HfMoN2 (No. 164), (0001) in-plane biaxial strain of -1% by LDA → strain perpendicular to the (0001) plane 0.516 %
C14 Laves phase Fe2Nb (No. 194), (0001) in-plane biaxial strain of -1.5% by PBEsol (remark: doubtful) → strain perpendicular to the (0001) plane 1.110 %
Cl9K3Mo2 (No. 194), (0001) in-plane biaxial strain of +1.2% by PBE → strain perpendicular to the (0001) plane -0.454 %
2H-CuGaO2 (P63/mmc), +2% biaxial strain in the (0001) plane by PBEsol → strain perpendicular to the (0001) plane -0.868 %
GaInO6Y2 (No. 187), (0001) in-plane biaxial strain of +2% by PBEsol → strain perpendicular to the (0001) plane -2.279 %
CdN2Si (No. 160), (0001) in-plane biaxial strain of -1% by PBEsol → strain perpendicular to the (0001) plane 0.526 %
In3GaTe2Se2 (P3m1), -1% biaxial strain in the (0001) plane by PBE+D3(BJ) → strain perpendicular to the (0001) plane 0.597 %
1T-PtSe2 (No. 164), (0001) in-plane biaxial strain of -3% by PBE+D3(BJ) → strain perpendicular to the (0001) plane 4.685 %